Calculated properties

Q: What does DD-r2SCAN give for an iridium interstitial defect (Irᵢ) in low quartz (silica) (spin magnetic moments of 0 and 1 μB in charge states +3 and +2, respectively, metastable in charge state +2) (remark: a lower electronic state was found; an unsure charge correction; such barriers missed their lab check, and real ones can be far lower)?
A: The E_b,p (classical, CC diagram, q = +2 before capture) is 0.00 eV and the ΔE_b for h⁺ capture (Marcus), initial charge state +2 is 0.00 eV.

Q: What does DD-r2SCAN give for silver replacing hafnium (AgHf) in monoclinic hafnium oxide (P2₁/c, no. 14) (total spin moment of 0 μB in the +1 charge state and 1 μB in the 0 charge state) (remark: one charge is never the lowest (negative U); the carrier changes its orbital on the way; one vibration describes it poorly; the host also self-traps holes; from an extrapolated curve; such barriers missed their lab check, and real ones can be far lower)?
A: The E_b,p (classical, CC diagram, q = 0 before capture) is 0.37 eV.

Q: What does HISS give for platinum replacing hafnium (PtHf) in HZO (HfZrO₄) (Pc, no. 7) (spin magnetic moments of 1 and 0 μB in charge states -1 and -2, respectively, metastable in charge state -2) (remark: one vibration describes it poorly; the host also self-traps holes; such barriers missed their lab check, and real ones can be far lower)?
A: The E_b,p (classical, CC diagram, q = -2 before capture) is 2.11 eV and the ΔE_b for h⁺ capture (Marcus), initial charge state -2 is 0.79 eV.

Task: estimate the HISS result for oxygen replacing nitrogen (ON) in cubic boron nitride (total spin moment of 0 μB in the +1 charge state and 1 μB in the 0 charge state) (remark: one charge is never the lowest (negative U); from an extrapolated curve; such barriers missed their lab check, and real ones can be far lower).
Answer: ΔE_b for electron capture, q = +1 (classical, from potential energy curves along the configuration coordinate) 0.09 eV and activation barrier for capture of an electron at charge +1, Marcus model 0.07 eV